We ran the RPA on the spins' coupling (on r2SCAN+U's orbitals) on La4MgMo2O12 (P-1, triclinic) and found that its E_AFM − E_FM (RPA) is -3 meV per magnetic atom.